## pyrite-type RuS2 [Pa-3], started as P1
LDA (VWN) results
remark: doubtful: it includes the strain energy of another functional's geometry
energy relative to the pyrite structure: 0.040 meV/atom